Calculated properties

rev-vdW-DF2 predicts that HfSi3C2Ge2 [No. 156] (P = 6 GPa) has a lattice constant a of 3.029 Å, a lattice constant c of 14.54 Å, a density of 6.210 g/cm³, a mean distance to the nearest neighbour of 2.124 Å and a mean distance from the Hf site to its first shell of neighbours of 2.169 Å.
HSE06@PBE gives sphalerite (ZnS) a calculated band gap of 3.15 eV. As measured, it has a band gap of 3.6 eV (sphalerite, at Γ).
MEAM (force field) predicts that D03 AlFe3 (P = 10 GPa) has a volume of 11.3 Å³ per atom.
PET-OMat-S (machine-learned potential) predicts that Pt5B4 [No. 194] has a bulk modulus of 234 GPa.
LDA predicts that MoTi [No. 221] (fixed WMo cell) has a density of states within about 0.2 eV of the Fermi level of 1.656 states/eV per atom and a mean Fermi velocity of 4.333 10⁵ m/s.
rev-vdW-DF2 predicts that Ta2VC3 [No. 164] has a density of states within about 0.2 eV of the Fermi level of 0.421 states/eV per atom.
r²SCAN+rVV10 predicts that calcite-type GaBO3 [No. 167] has a shear modulus (Hill average) of 119.9 GPa, a Young's modulus (Hill average) of 304.4 GPa, an elastic constant C11 of 467.4 GPa, an elastic constant C12 of 169.2 GPa and an elastic constant C13 of 117.4 GPa.
PBEsol predicts that NbCrZrN3 [No. 44] (P = 16 GPa) has a volume of 9.8 Å³ per atom.